Computed values

orthorhombic La2YAl3 [Cmmm] / r2SCAN / E_form -0.40 eV atom⁻¹
Tl4WO5 [I4/m] / r2SCAN / E_form -1.43 eV atom⁻¹
rhombohedral Cu4InP10 [R3m] / r2SCAN / E_form -0.16 eV atom⁻¹
tetragonal ordered VFeCoGe0.5Si0.5 [P-4m2] / r2SCAN / E_form -0.30 eV atom⁻¹
orthorhombic CuAuIn [Imma] / r2SCAN / E_form -0.06 eV atom⁻¹
K3Lu(BO3)2 [Pnnm] / r2SCAN / E_form -2.69 eV atom⁻¹
orthorhombic SrIn2Se4 [Fddd] / r2SCAN+rVV10 / E_form -1.21 eV atom⁻¹
orthorhombic SbTe2 [Cmce] / r2SCAN+rVV10 / E_form -0.04 eV atom⁻¹